r2SCAN+D4 gives a Sb-on-Te substitution (SbTe) (next to 3 Hg and 1 Zn) in ordered Hg$_{0.5}$Zn$_{0.5}$S$_{0.75}$Te$_{0.25}$ (Pm) (site fraction 1/4) (remark: doubtful: the smearing may have much effect on the result) a net spin moment of the cell of 0.000 μB and a largest spin moment on one atom of 0.000 μB.